Simulation summary

tetragonal rutile stannic oxide, Ga dopant on a Sn site paired with a missing O atom, charge +2, spin 1/2, about Cs symmetry, nucleus: Sn with 6 O at 2.04 to 2.10 Å, 4.85 Å from the atom with the most spin, mean of 2 alike / DD-PBE0 on HSE06 geometries (remark: the isotropic part lacks core polarization) / isotropic component of the tin-119 hyperfine tensor 12.2 MHz / anisotropic part (A∥ − a)/2 of the ¹¹⁹Sn hyperfine interaction -0.68 MHz